Computed values

With DLPNO-CCSD(T)/CBS//B3LYP-D4 plus ωB97M-V/SMD solvation, we obtain for the oxidation of the Si-Si bond in the silicon cluster model SiF3-SiH2OH by H2O2 in aqueous solution (3 further explicit waters, etchant at 1 mol/L, multistep oxidation) (remark: this method missed its lab check) a Gibbs energy barrier at 25 °C (largest rise from the reactants or any minimum reached first) of 51.8 kJ/mol and a log10 of the Eyring rate per bond in s⁻¹ (25 °C, 1 mol/L of etchant) of 3.7.
Calculations on a surface Ti atom (bonded to 8 Si, and to F of the adsorbate; 0.1 Å above the adsorbate-free surface's top heavy atom; one of 2 alike) beside intact adsorbed TiF4 on pristine C54 TiSi2(001) (coverage 0.64 per nm²) with PBEsol ΔSCF on r2SCAN+rVV10 geometries (remark: its lab check passed, but had no case like this; the thin slab distorts; the surface is metastable, as it has a lower form) yield a core-level Ti 2p3/2 binding-energy shift (relative to the substrate's own line) of 0.86 eV.
With r2SCAN, we obtain for Ag on Ga's site in Ga7AlAs8 in F-43m (an ordered alloy, on the 24g site with 4 As neighbours at a mean 2.46 Å) a distance from the Ag atom to its nearest neighbour, As (charge 0) of 2.51 Å, a displacement of the Ag atom from the lattice site (charge 0) of 0.01 Å, a distance from the Ag atom to its nearest neighbour, As (charge -1) of 2.51 Å, a displacement of the Ag atom from the lattice site (charge -1) of 0.02 Å, a distance from the Ag atom to its nearest neighbour, As (charge -2) of 2.50 Å and a displacement of the Ag atom from the lattice site (charge -2) of 0.04 Å.
With r2SCAN ΔSCF on r2SCAN+rVV10 geometries, we obtain for a C atom (bonded to 3 H and N) of intact adsorbed MeNH2 on Ru(0001) surface with a monolayer of hydrogen adsorbed at fcc hollow sites (coverage 0.99 per nm²) (remark: its lab check passed, but had no case like this) a core-level C 1s binding energy (from the Fermi level, calibrated to one measured line) of 285.91 eV.
Calculations on the entrance-channel complex of the protolysis PtF6(g) + CH3C(O)OH(g) → Pt(CH3C(O)O)F5(g) + HF(g) (triplet) with ωB97X-D3(BJ) yield a H-F distance (bond that the reaction forms) of 1.18 Å and a H-F Mayer bond order (bond that the reaction forms) of 0.45.
With HSE06, we obtain for a substitutional Zr impurity at the Al site paired with a substitutional Ge impurity at the Al site (ZrAl–GeAl) in α-Al2O3 (in its lowest form at each charge) (remark: not checked against measurements) a relaxation volume (charge -1, Fermi level at the valence band top) of 23.8 Å³ and a relaxation volume (charge -1, Fermi level at the conduction band bottom) of 15.6 Å³.
Calculations on a Zn vacancy paired with a substitutional Sn impurity at the In site (VZn–SnIn) in monoclinic InGaZnO4 in P2/m, monoclinic (with its cations ordered, on the In site with 6 O neighbours at a mean 2.19 Å, net spin 1 μB at charge 0 and 0 μB at charge -1) with HSE06 (remark: one charge is never the lowest (negative U); such values missed their lab check) yield an emission width at 0 K (electron capture at charge 0) of 0.49 eV.
Calculations on a P vacancy (VP) in zinc blende GaP in F-43m, cubic (net spin 0 μB at charge +1 and 1 μB at charge 0) with DD-r2SCAN (remark: one charge is never the lowest (negative U); such values missed their lab check) yield a vertical emission energy if radiative (electron capture at charge +1) of 0.72 eV, a vertical photoionization energy (electron release from charge 0) of 1.52 eV, a vertical emission energy if radiative (hole capture at charge 0) of 0.84 eV and a vertical photoionization energy (hole release from charge +1) of 1.64 eV.